DFT results

| formula | case | method | remark | result |
|---|---|---|---|---|
| near-interfacial B_i defect in a SiO2/Si3N4 stack | 1.1 Å into the amorphous Si3N4 from interface 2, bonded to 1 N + 2 O at charge +3, bonded to 1 N + 1 O + 1 Si at charge -1 | HSE | one site in one model; a metastable level; includes a wider rearrangement of the stack; this method missed its lab check; includes rebonding | vertical level above valence band of amorphous Si3N4 (charge +1 to 0) 4.02 eV; relaxation energy after the vertical transition (charge +1 to 0) 1.16 eV; vertical level above valence band of amorphous Si3N4 (charge 0 to +1) 1.19 eV; relaxation energy after the vertical transition (charge 0 to +1) 1.68 eV; mass-weighted displacement ΔQ between the charge states (+1/0) 10.8 amu^½ Å |
| missing N atom near the interface of amorphous Al2O3 with amorphous Si3N4 | 1.8 Å into the amorphous Si3N4 from interface 2, at a site bonded to 3 Si | HSE | one site in one model; a metastable level; this method missed its lab check | vertical level above valence band of amorphous Si3N4 (charge +3 to +2) 3.15 eV; relaxation energy after the vertical transition (charge +3 to +2) 1.84 eV; vertical level above valence band of amorphous Si3N4 (charge +2 to +3) -0.33 eV; relaxation energy after the vertical transition (charge +2 to +3) 1.65 eV; mass-weighted displacement ΔQ between the charge states (+3/+2) 3.2 amu^½ Å |